Crystal	System	Method	Remark	Highest zone-center phonon frequency [cm⁻¹]
B1 N1	isolated sheet, both in-plane lattice constants changed by +0.75%	MACE-MPA-0 (machine-learned potential)	without LO-TO splitting	730